DFT results

optB86b-vdW on r2SCAN geometries predicts that dissolved Co in RuAl (space group Pm-3m) (rich limits set by the pure elements or spontaneous vacancies, ignoring other compounds) (remark: the same calculation in r2SCAN missed its lab check; this route is in doubt) has an equilibrium Ea for Ru-vacancy-assisted diffusion from the ground-state site, Ru-rich of 3.85 eV, an activation energy for Al-vacancy-mediated diffusion at equilibrium under Ru-rich conditions, referenced to the most stable site of 6.03 eV, an activation energy for Ru-vacancy-mediated diffusion at equilibrium under Al-rich conditions, referenced to the most stable site of 2.59 eV and an equilibrium Ea for Al-vacancy-assisted diffusion from the ground-state site, Al-rich of 9.80 eV.
optB86b-vdW on r2SCAN geometries gives W solute in Ru-Ti compound RuTi (space group Pm-3m) (chemical potentials bounded by the elemental phases or spontaneous vacancy formation, competing compounds not considered) (remark: the same calculation in r2SCAN missed its lab check; this route is in doubt) an equilibrium Ea for Ru-vacancy-assisted diffusion from the ground-state site, Ru-rich of 7.83 eV and an activation energy for Ru-vacancy-mediated diffusion at equilibrium under Ti-rich conditions, referenced to the most stable site of 5.33 eV.